## rhombohedral Ga4Pd3Pt (R3, No. 146)
HSE results
density of states within about 0.4 eV of the Fermi level: 0.214 states/eV per atom

## cubic As12PrRu4 (Im-3, No. 204), Mn substituting for Ru, 1 out of 8
r²SCAN results
density of states within about 0.4 eV of the Fermi level: 0.424 states/eV per atom
spin polarisation near the Fermi level: 42.52 %
net spin moment of the cell: 7.31 μB
largest spin moment on one atom: 2.918 μB

## tetragonal AgCMnSc2 (P4/mmm, No. 123), neutral Ag-site vacancy, 30-atom supercell
GGA-PBEsol results
remark: not the ground state; doubtful: the cells may be in different spin or electronic states, so their differences needn't come from the stated change
density of states within about 0.4 eV of the Fermi level: 0.811 states/eV per atom
spin polarisation near the Fermi level: -19.40 %
net spin moment of the cell: 8.097 μB
largest spin moment on one atom: 1.981 μB

## AlB2Mn2 MAB phase (Cmmm, No. 65), W substituting for Mn, 1 out of 10
HSE results
density of states within about 0.4 eV of the Fermi level: 0.294 states/eV per atom
spin polarisation near the Fermi level: -48.10 %
net spin moment of the cell: 24.08 μB
largest spin moment on one atom: 2.874 μB

## 1T-PdSe2
r2SCAN+rVV10 results
density of states within about 0.4 eV of the Fermi level: 0.371 states/eV per atom

## orthorhombic MoV (Pmmn, No. 59), Ta substituting for vanadium (next to 8 Mo and 6 V), doped with 25% tantalum
LDA (VWN) results
density of states within about 0.4 eV of the Fermi level: 0.840 states/eV per atom

## hexagonal MgMn6P4 (P-6m2, No. 187), neutral P-site vacancy (9-fold site), 33-atom supercell
GGA-PBEsol results
density of states within about 0.4 eV of the Fermi level: 0.879 states/eV per atom
spin polarisation near the Fermi level: -6.06 %
net spin moment of the cell: 22.5 μB
largest spin moment on one atom: 1.514 μB

## tetragonal Co2FeNi4Pd (P-4m2, No. 115), neutral Pd-site vacancy, 32-atom supercell
BEEF-vdW results
density of states within about 0.4 eV of the Fermi level: 1.137 states/eV per atom
spin polarisation near the Fermi level: -69.39 %
net spin moment of the cell: 35.68 μB
largest spin moment on one atom: 2.753 μB

## orthorhombic RuV3 (Cmcm, No. 63)
GGA-PBEsol results
density of states within about 0.4 eV of the Fermi level: 0.681 states/eV per atom

## tetragonal AlPdPt6 (P4/mmm, No. 123), Co substituting for Pd, 1 out of 4
HSE results
density of states within about 0.4 eV of the Fermi level: 0.629 states/eV per atom
spin polarisation near the Fermi level: -3.40 %
net spin moment of the cell: 5.539 μB
largest spin moment on one atom: 2.566 μB

## orthorhombic B2MoNi (Pnma, No. 62)
r2SCAN-L results
density of states within about 0.4 eV of the Fermi level: 0.289 states/eV per atom

## cubic MoNb6Ru (Pm-3, No. 200)
GGA-PBEsol results
density of states within about 0.4 eV of the Fermi level: 0.981 states/eV per atom